Within CCSD(T)//ωB97X-D3(BJ), gaseous La(OMe)3 (name: trimethoxolanthanum) (remark: not checked against measurements) is found to have a first vertical ionization energy of 9.37 eV, an ionization energy (adiabatic) of 8.37 eV, an EA_v of 0.36 eV, an adiabatic electron affinity E_ea of 0.45 eV and an anion vertical electron detachment energy (VEDE) of 0.60 eV. Te on Si's site near the interface of pseudomorphic Si0.75Ge0.25 on Si(001) (2.0 Å into the Si from interface 1, at a site bonded to 4 Si) was studied in DFT (r2SCAN) (remark: one site in one model; shallow levels aren't counted), where its stable charge state at the VBM of Si0.75Ge0.25 equals 2 e and its stable charge state at the CBM of Si0.75Ge0.25 equals 0.00 e. The band of the umbrella of CH3 bonded to N (one mode per cell) at the reacting site after the step NMe2* → MeN=CH2* + H* (earlier: NMe2 is adsorbed alone) on bare Ru(0001) (1.0 nm² cell) was studied in r2SCAN+rVV10 (remark: such values missed their lab check in r2SCAN+rVV10; the product may have lower forms), where its harmonic vibrational wavenumber ν̃ equals 1416 cm-1. Within DFT (r2SCAN), an O atom (bonded to 1 Ga and 2 Zn; 2.41 Å from the defect) at an O vacancy (charge 0; the missing O was bonded to 2 Ga and 2 Zn; nearest metals Ga at 1.6 Å, Ga at 1.8 Å, Zn at 2.5 Å, Zn at 2.6 Å and Zn at 2.8 Å) in amorphous Ga-Zn-O with Ga:Zn = 2:1 (remark: such values missed their lab check; a learned potential made the glass) is found to have a ¹⁷O C_Q of 5.52 MHz and an asymmetry η_Q of the quadrupole coupling tensor of 0.16. Within DD-r2SCAN, fluorine on the nitrogen site next to scandium on the gallium site in wurtzite GaN (spin state with total moment 1 μB for defect charge +1 and 0 μB for defect charge 0) (remark: one charge is never the lowest (negative U); it has rearranged away from the named sites; such values missed their lab check) is found to have an emission FWHM at 0 K for hole capture in charge state 0 of 0.46 eV. An O atom (neighbours Zn at 1.95 Å (which has 4 O), Zn at 2.00 Å (4 O), Zn at 2.05 Å (5 O), In at 2.34 Å (5 O); 2.66 Å from the defect) at an O vacancy holding one H (charge -1; as H on metal; the missing O was bonded to 1 In, 1 Ga and 1 Zn; nearest metals Ga at 1.8 Å, Zn at 1.9 Å, Zn at 2.5 Å, In at 2.7 Å and Ga at 3.6 Å) in amorphous oxide with a metal composition of In:Ga:Zn = 2:1:2 was studied in LAK ΔSCF on r2SCAN geometries (remark: not checked against measurements; a learned potential made the glass; it may ionize in a larger cell; metals trap two of the electrons, and in HSE06 such forms are almost never as stable as charge +1; without the cell's charged background, about 0.2 eV higher per unit of positive charge), where its O 1s core-level binding energy shift relative to the O average in the defect-free film equals -0.70 eV. the reaction Rh(EtCp)(chd)* → Rh(cyclo[C(CHCH3)CHCHCHCH])(chd)* + H* on Rh(211) precovered with 7.9 O per nm² (1.78 nm² cell, chd: 1,3-cyclohexadiene) was studied in RPBE//rev-vdW-DF2 (remark: the layer rearranges into a higher form than its reference, and a lower one may exist), where its E_a,app (from the gas-phase reactant) equals 2.60 eV. the gas-phase ligand exchange CuI + AlH(CH3)2 → CuH + Al(CH3)2I was studied in collision-limit rate theory on PW6B95-D3(BJ)//ωB97X-D3(BJ) (remark: not checked against measurements; no saddle was found, and the real rate may be far lower; the pair may be trapped as a complex), where its base-10 logarithm of an upper limit to the limiting high-pressure rate constant k_∞ in cm³ molecule⁻¹ s⁻¹ at 100 °C equals -10.6, its base-10 logarithm of an upper limit to the limiting high-pressure rate constant k_∞ in cm³ molecule⁻¹ s⁻¹ at 200 °C equals -10.5, its base-10 logarithm of an upper limit to the limiting high-pressure rate constant k_∞ in cm³ molecule⁻¹ s⁻¹ at 300 °C equals -10.4 and its base-10 logarithm of an upper limit to the limiting high-pressure rate constant k_∞ in cm³ molecule⁻¹ s⁻¹ at 400 °C equals -10.3. Nitrogen on the oxygen site next to sulfur on the oxygen site in m-HfO2 (charge 0, spin 1/2, on the O site with 4 Hf at a mean 2.20 Å and the O site with 3 Hf at a mean 2.08 Å, about C1 symmetry, nucleus: Hf with 5 O at 2.06 to 2.25 Å, 1 N at 2.18 Å and 1 S at 2.59 Å, 2.18 Å from the atom with the most spin) was studied in hybrid DFT (HSE06) (remark: this charge is never the stable one), where its site spin magnetisation (Voronoi-cell integration) equals 0.000 electrons, its integrated s spin density inside the atomic PAW sphere equals -0.001 electrons, its l = 1 component of the spin population in the atom's PAW sphere equals 0.001 electrons and its d-projected spin magnetization within the atom's PAW sphere equals -0.003 electrons. Within r2SCAN+rVV10, the band of the bend of CH bonded to two C and Ru (mixed with the C-C stretch of CH bonded to two C and Ru; the highest in wavenumber of 6 such; 2 modes per cell) at the reacting site after the step RuCp2 → Ru(C5H5)* + C5H5* on clean W(110) surface (1.1 nm² surface cell) (remark: such values missed their lab check in r2SCAN+rVV10; the product may have lower forms) is found to have an ω_harm (lowest mode of the band) of 1443 cm-1 and a ν̃_harm of the band's highest-wavenumber component of 1449 cm-1. Cleavage through a sheet of Al on Si sites in the (001) plane of MoSi2 [I4/mmm, #139] (C11b structure, 2.44 Al per nm² or 1 per 4 primitive cells of the plane, charge-neutral cell, cleaved between atomic planes 1.33 Å apart, Si-terminated on both sides) was studied in PBEsol on rescaled r2SCAN geometries (remark: not checked against measurements), where its rigid ΔW_sep per Al atom (doped minus pure crystal) equals -0.23 eV, its peak cohesive stress in unrelaxed cleavage, approximated by the stress at r2SCAN's peak-stress opening equals 33.9 GPa and its relative change in peak traction compared with the pure crystal, estimated at the r2SCAN peak opening equals -5.4 %. antipolar orthorhombic (Pbca) ZrO2 doped with 6.25 cat.% La, charge-compensated by oxygen vacancies on 1.56% of the O sites (in-plane lattice fixed to the polar phase's (111) plane at +3% biaxial strain, most stable orientation of this phase, one Zr30La2O63 special quasirandom structure) was studied in DFT (r2SCAN) (remark: not checked against measurements), where its energy difference ΔE w.r.t. the monoclinic (m) film equals 31.7 meV per formula unit.